Calculated properties

- Ca6Se5 (space group C2/m, no. 12): SCAN0 calculated E_gap 1.77 eV
- ordered SrS0.25Se0.75 (space group R-3m, no. 166): MS-B86bl calculated E_gap 2.57 eV
- GaCaP (space group P4/nmm, no. 129): GGA-PBEsol calculated E_gap 0.00 eV
- Y2ZrTaAs2 (space group Immm): HSE calculated E_gap 0.00 eV
- Sc2ZnGeO6 (space group P-3m1, no. 164): r²SCAN0 calculated E_gap 1.04 eV
- Ni2LuMgP2 (space group P-3m1, no. 164), lattice fixed to that of MgLaNi2P2: HSEsol calculated E_gap 0.00 eV
- Ag2CuAsTe4 (space group I-4), +2% biaxial strain in the (110) plane: r²SCAN+D3(BJ)-ATM+SOC calculated E_gap 0.00 eV
- IrCrTa2 (space group P4/mmm, no. 123), under 16 GPa pressure: HSEsol calculated E_gap 0.00 eV